bare Ru(0001), reaction HfCp(NMe2)3 → C11H22HfN3* + H* (by C-H scission; HfCp(NMe2)3 = (cyclopentadienyl)tris(dimethylamido)hafnium) at a full inhibitor layer of trichloro(propyl)silane (bound by Si(nPr)Cl3 → SiC3H7Cl* + 2 Cl*; 1.3 per nm²), less one molecule per cell,, 1.57 nm² cell by r2SCAN+rVV10 (remark: the inhibitors move aside, over an unknown barrier) => reacting C-H distance at the transition state 1.52 Å, reacting H-Ru distance at the transition state 1.65 Å, reacting C-Ru distance at the transition state 2.28 Å